At the r2SCAN+rVV10 level, Sm2NBr2Cl (space group C2/m) shows a Sm 5d orbital occupancy per atom of 1.6, a centre of gravity of the occupied Sm 5d states with respect to the top of the valence band of -2.50 eV, a N 2p orbital occupancy per atom of 4.1, a centre of gravity of the occupied N 2p states with respect to the top of the valence band of -1.02 eV, a Br 4p orbital occupancy per atom of 5.3 and a centre of gravity of the occupied Br 4p states with respect to the top of the valence band of -2.54 eV.